First-principles data

HfCuCsS3 (P21/m) | r2SCAN | mass that the first step gives off as S 4.5 %